r2SCAN+rVV10+SOC predicts that Sb<sub>Sn</sub> (next to 2 Bi, 6 Sc and 4 Sn) in Sc<sub>2</sub>Sn<sub>3</sub>Bi intermetallic (I4<sub>1</sub>/amd, no. 141) (on 1 of 12 sublattice sites) has a density of states N(E) averaged over approximately E<sub>F</sub> ± 0.4 eV of 0.416 states/eV per atom.
DFT-HSE06 gives Pt<sub>2</sub>Al<sub>3</sub> intermetallic (P-3m1, no. 164) a density of states N(E) averaged over approximately E<sub>F</sub> ± 0.4 eV of 0.153 states/eV per atom.
DFT-r2SCAN gives a neutral Ti vacancy in O3-NaTiS2 (R-3m) (28-atom cell) a density of states N(E) averaged over approximately E<sub>F</sub> ± 0.4 eV of 0.381 states/eV per atom.
DFT-PBEsol predicts that a neutral In vacancy (site 1 of 3) in In5AlAs6 (P-1) (36-atom cell) has a density of states N(E) averaged over approximately E<sub>F</sub> ± 0.4 eV of 0.421 states/eV per atom.
BEEF-vdW predicts that Ba<sub>Sr</sub> in SrPdSn<sub>3</sub> intermetallic (I4mm, no. 107) (on 1 of 5 sublattice sites) has a density of states N(E) averaged over approximately E<sub>F</sub> ± 0.4 eV of 0.336 states/eV per atom.
DFT (LDA) predicts that SnGe3 (I-42d) has a density of states N(E) averaged over approximately E<sub>F</sub> ± 0.4 eV of 0.055 states/eV per atom.
DFT-HSE06 predicts that Ir<sub>Pd</sub> in CdI2-type PdTe<sub>2</sub> (x_Ir = 11.1%) has a density of states N(E) averaged over approximately E<sub>F</sub> ± 0.4 eV of 0.365 states/eV per atom.
AM05 gives ScCuGa intermetallic (Pnma, no. 62) a density of states N(E) averaged over approximately E<sub>F</sub> ± 0.4 eV of 0.613 states/eV per atom.
DFT-r2SCAN gives ordered W<sub>0.5</sub>Mo<sub>0.5</sub>Rh (Pmm2, no. 25) a density of states N(E) averaged over approximately E<sub>F</sub> ± 0.4 eV of 0.754 states/eV per atom.
r2SCAN+D3(BJ) gives In<sub>Sb</sub> in enargite-type Cu<sub>3</sub>SbS<sub>4</sub> (on 1 of 4 sublattice sites) a density of states N(E) averaged over approximately E<sub>F</sub> ± 0.4 eV of 0.358 states/eV per atom.
r2SCAN+SOC predicts that V<sub>Sc</sub> (q = 0) (13-fold site) in Sc<sub>3</sub>Ru<sub>2</sub>Au intermetallic (P4/mmm, no. 123) (simulation box of 24 atoms) has a density of states N(E) averaged over approximately E<sub>F</sub> ± 0.4 eV of 0.483 states/eV per atom.
DFT-PBEsol gives Zr<sub>Ca</sub> in Ca<sub>2</sub>PtZn<sub>3</sub>Ga<sub>4</sub> intermetallic (P-4m2, no. 115) (on 1 of 8 sublattice sites) a density of states N(E) averaged over approximately E<sub>F</sub> ± 0.4 eV of 0.407 states/eV per atom.
DFT-PBEsol gives B<sub>i</sub> (q = 0) in Y<sub>3</sub>PdIn<sub>2</sub>Al<sub>3</sub> intermetallic (P31m, no. 157) (simulation box of 27 atoms) a density of states N(E) averaged over approximately E<sub>F</sub> ± 0.4 eV of 0.379 states/eV per atom.
vdW-DF predicts that B<sub>i</sub> (q = 0) in ScHfN<sub>2</sub> (scandium hafnium nitride) (P6<sub>3</sub>/mmc, no. 194) (simulation box of 32 atoms) has a density of states N(E) averaged over approximately E<sub>F</sub> ± 0.4 eV of 0.236 states/eV per atom.
HSE06+D3(BJ) gives SbAsP6 (Pm) a density of states N(E) averaged over approximately E<sub>F</sub> ± 0.4 eV of 0.137 states/eV per atom.
HSE03 gives V<sub>Ni</sub> (q = 0) in Mo<sub>6</sub>PtNi intermetallic (P4/mmm, no. 123) (simulation box of 32 atoms) a density of states N(E) averaged over approximately E<sub>F</sub> ± 0.4 eV of 0.748 states/eV per atom.
BEEF-vdW predicts that V<sub>Ir</sub> (q = 0) (site 2 of 3) in MoIr<sub>2</sub>Co intermetallic (Amm2, no. 38) (simulation box of 32 atoms) has a density of states N(E) averaged over approximately E<sub>F</sub> ± 0.4 eV of 0.779 states/eV per atom, a spin polarisation near the Fermi level of 1.96 % and a maximum local spin moment of 0.798 Bohr magnetons.
HSE12 predicts that Nb<sub>5</sub>MoN<sub>6</sub> (niobium molybdenum nitride) (P-31m, no. 162) has a density of states N(E) averaged over approximately E<sub>F</sub> ± 0.4 eV of 0.269 states/eV per atom.
rev-vdW-DF2 gives Cd<sub>Bi</sub> (8-fold site) in CaRhBi<sub>2</sub> intermetallic (P4/nmm, no. 129) (on 1 of 16 sublattice sites) a density of states N(E) averaged over approximately E<sub>F</sub> ± 0.4 eV of 0.585 states/eV per atom.
MS1 gives skutterudite BaRu<sub>4</sub>Sb<sub>12</sub> a density of states N(E) averaged over approximately E<sub>F</sub> ± 0.4 eV of 0.610 states/eV per atom.
BEEF-vdW predicts that ordered W<sub>0.6</sub>Mo<sub>0.4</sub>Ge<sub>0.2</sub>Si<sub>1.8</sub> (Fmm2, no. 42) has a density of states N(E) averaged over approximately E<sub>F</sub> ± 0.4 eV of 0.134 states/eV per atom.
DFT-HSE06 predicts that V<sub>Mo</sub> (q = 0) (site 2 of 4) in TaWMo<sub>4</sub>P<sub>6</sub> (tantalum tungsten molybdenum phosphide) (P1, no. 1) (simulation box of 36 atoms) has a density of states N(E) averaged over approximately E<sub>F</sub> ± 0.4 eV of 0.310 states/eV per atom.
DFT-r2SCAN predicts that H<sub>i</sub> (q = 0) in SrNi<sub>4</sub>SbAs<sub>2</sub> (P4/mmm, no. 123) (simulation box of 32 atoms) has a density of states N(E) averaged over approximately E<sub>F</sub> ± 0.4 eV of 0.622 states/eV per atom.
r2SCAN+SOC gives Cd substituting for Sb in Sr2Pd4P3Sb (P-4m2) (1 in 4) a density of states N(E) averaged over approximately E<sub>F</sub> ± 0.4 eV of 0.479 states/eV per atom.